Simulation summary

Calculations on the initial uptake of dicarbonyl(methylcyclopentadienyl)(nitrosyl)molybdenum after the inhibitor acetylacetone (enol) (100 Pa; a full layer wherever it stays) on clean Mo(110) vs. a-Si₃N₄, σ(NH₂) = 4.3 nm⁻², σ(NH) = 4.3 nm⁻² (under 10 Pa of precursor) with transition-state theory on rev-vdW-DF2//r²SCAN+rVV10 (no better than guessing on published processes) (remark: this method missed its lab check on sticking probabilities; first steps on ideal surfaces, not a film's selectivity; one patch of a glass that a learned potential made; the slab has a lower form; this approach missed its lab check on selectivity; uptake on Mo(110) is rough) yield a log10 of the uptake selectivity for Mo(110) over Si₃N₄ (ratio of rates) at 150 °C of -18.2, a log10 of the uptake selectivity for Mo(110) over Si₃N₄ (ratio of rates) at 250 °C of -15.2 and a log10 of the uptake selectivity for Mo(110) over Si₃N₄ (ratio of rates) at 350 °C of -13.2.